According to PBEsol ΔSCF on r²SCAN+rVV10 geometries, an N atom (bonded to 3 C and Al) of intact adsorbed AlH3(NMe3) on clean Cu(111) surface (coverage 1.14 per nm²) (remark: not checked against measurements; at best metastable, as a reacted form is lower; the hole is probably overscreened in this small cell) has a core-level N 1s binding-energy shift (relative to N bonded to 3 C and Al in gaseous AlH3(NMe3), after adding the adsorbate-free surface's work function) of -0.32 eV. According to r2SCAN, zinc at the coincidence-site-lattice interface between copper (111) and tantalum-terminated rock-salt TaN(111) (one solute atom per 0.72 nm², matched at 13:9 surface cells, rotated by 13.9°, TaN strained by -2.3% and -2.3%) (remark: this method missed its lab check; an idealized interface, with no sites tried inside the TaN; the partner has distorted; the conductor would break within itself first) has a change in ideal work of separation per segregant atom, Rice-Wang thermodynamic model, segregant on the Cu fracture surface (negative if embrittling) of -0.18 eV and a ΔW_sep (solute on the Cu fracture surface) of -0.04 J/m2. At the PBE0-D3(BJ)/SMD//B3LYP-D4 level, the aqueous cleavage of the Ge-O bond of GeF3-OSi(OH)3 (a cluster model of a silicate of Ge) by acid hydrolysis with H3O⁺ (3 further explicit waters, etchant at 1 mol/L, associative path) (remark: this method missed its lab check) shows a ΔG of the reactant complex vs. separated reactants (25 °C) of 28.5 kJ/mol, an activation free energy ΔG‡ from the isolated reactants to TS1 at 25 °C (H transfer with formation of the Ge-O bond) of 32.5 kJ/mol, a ΔG of the first intermediate (adduct) vs. separated reactants at 25 °C of 7.4 kJ/mol, a ΔG‡(TS2) with respect to the separated reactants for Ge–O bond formation at 25 °C of 22.7 kJ/mol, a ΔG of the second intermediate vs. separated reactants (adduct, 25 °C) of 1.3 kJ/mol and a Gibbs free energy of the third intermediate (adduct) relative to the separated reactants at 25 °C of 2.5 kJ/mol. At the PBEsol level, the band of the symmetric Al-O stretch of OH bonded to two Al (one mode per cell) at the reacting site after the step O-H* + (O)2HfCl2* → (O)3HfCl* + HCl (earlier: HfCl4 binds at O-H and loses Cl as HCl, then the grafted group loses Cl as HCl to another O-H) on hydroxylated (0001) surface of α-Al2O3 at a bridging OH coverage of 15.3 nm⁻² (1.4 nm² cell) (remark: not checked against measurements; the product may have lower forms; less sure, as it couples to atoms that were held) shows an infrared intensity per cell for polarization perpendicular to the surface of 9.2 km/mol.